First-principles data

compound & symmetry & case & theory & remark & result \\
\hline
Li$_2$CuS$_2$ & P$\bar{4}$m2 & neutral vacant Li site (site 1 of 2), biaxial ε$_∥$ = -1.5%, (001) plane in the ordered lattice's basis, cell size 30 atoms & DFT (PBE) & - & mean outward displacement of first-shell atoms from the defect site 0.034 angstrom; largest displacement of a host atom 0.084 angstrom \\
SnBiSbTe4 & R3m & sheet, 1 layer & hybrid DFT (HSE06) & doubtful & electron affinity χ 4.21 eV \\
Cr2I3Br3 & - & sheet & DFT (r2SCAN) & doubtful & IP 6.69 eV \\
lithium metal & - & slab model of the (11$\bar{2}$0) surface, thickness ≈ 8 Å & DFT (PBEsol) & - & WF 2.90 eV \\